DFT results

Within r2SCAN, Cs₂NaCo(CN)₆ (P2₁/c) is found to have an avg. on-site spring constant k of Cs of 19 N/m, an avg. on-site spring constant k of Na of 49 N/m, an avg. on-site spring constant k of Co of 597 N/m, an avg. on-site spring constant k of C of 740 N/m and an avg. on-site spring constant k of N of 625 N/m.